Task: estimate the PBEsol result for zirconium tin carbide (ZrSnC2) (No. 115).
Answer: E_mix (ref. ZrC and SnC, both F-43m) 107.2 meV/atom